TiTaNb2 (P4/mmm) by DFT-r2SCAN → hyperbolic window width 0.00 eV, average imaginary part of the interband relative permittivity (800–2500 nm) 46
Ca3AgIn2 (Cmmm) by DFT-r2SCAN → hyperbolic window width 0.00 eV, average imaginary part of the interband relative permittivity (800–2500 nm) 20